Calculations on the reaction Mo(C6H6)2 → Mo(C6H6)* + C6H6 on amorphous HfO2 surface bearing 6.7 OH groups per nm² (1.19 nm² cell, gas at 10 Pa) with transition-state theory on optB88-vdW//r2SCAN+rVV10 (remark: not checked against measurements; one patch of a glass that a learned potential made) yield an Arrhenius activation energy for desorption of the gaseous product at 250 °C of 0.50 eV and a common logarithm of k_des in s⁻¹ for the volatile product at 250 °C of 10.2.
Calculations on the reaction [C4H9O3P]H* + Ru(EtCp)(dmpd) → [C4H9O3P]Ru(EtCp)* + Hdmpd (Ru(EtCp)(dmpd) = (2,4-dimethylpentadienyl)(ethylcyclopentadienyl)ruthenium) at a full inhibitor layer of butylphosphonic acid (bound by BuPO3H2 + OH* → PC4H10O3* + H2O; 3.4 per nm²), less one molecule per cell, on amorphous SiO2 surface bearing 4.1 OH groups per nm² (1.45 nm² cell, gas at 10 Pa) with transition-state theory on r2SCAN+rVV10 (remark: not checked against measurements; one patch of a glass that a learned potential made; the slab has a lower form; with estimated vibrations) yield an Arrhenius activation energy for desorption of the gaseous product at 250 °C of 1.80 eV, a log10 of the pre-exponential factor for product desorption in s⁻¹ at 250 °C of 19.6 and a common logarithm of k_des in s⁻¹ for the volatile product at 250 °C of 2.3.
Calculations on the reaction N-H* + SiH3Cl → N-SiH3* + HCl on amorphous Si3N4 with 4.3 NH2 and 4.3 NH per 100 Å² of surface (1.16 nm² cell, gas at 10 Pa) with transition-state theory on ωB97M-V//r2SCAN+rVV10 (remark: not checked against measurements; its edge-sharing tetrahedra may be unusually reactive; one patch of a glass that a learned potential made; the adsorbed by-product has given its proton to another atom; the slab has a lower form) yield an Arrhenius activation energy for desorption of the gaseous product at 250 °C of 0.82 eV and a common logarithm of k_des in s⁻¹ for the volatile product at 250 °C of 8.5.
Calculations on the reaction CH3O3S* + H2 → MeSO3H + H* at a full inhibitor layer of methanesulfonic acid (bound by MeSO3H + OH* → CH3SO3* + H2O; 3.6 per nm²) on amorphous Al2O3 surface bearing 7.2 OH groups per nm² (1.11 nm² cell, gas at 10 Pa) with transition-state theory on ωB97M-V//r2SCAN+rVV10 (remark: r2SCAN+rVV10 missed its lab check on layers' densities and losses; one patch of a glass that a learned potential made; the reference surface relaxed to a lower form; the slab has a lower form) yield an Arrhenius activation energy for desorption of the gaseous product at 250 °C of 1.19 eV and a common logarithm of k_des in s⁻¹ for the volatile product at 250 °C of 6.5.